DFT results

Formula & Space group & Theory & Result \\
\hline
dibismuth tritelluride (Bi$_{2}$Te$_{3}$) & R$\bar{3}$m & GFN1-xTB (tight binding) & lowest optical-branch frequency at the BZ center (negative for an imaginary mode) 46.08 cm^-1 \\
calcite-type indium(III) borate & R$\bar{3}$c & LDA & Hill-averaged shear modulus G$_{H}$ 74.41 GPa; Young's modulus (Voigt–Reuss–Hill average) 195.9 GPa; C$_{11}$ 343.5 GPa; C$_{12}$ 154.7 GPa; C$_{13}$ 127.4 GPa \\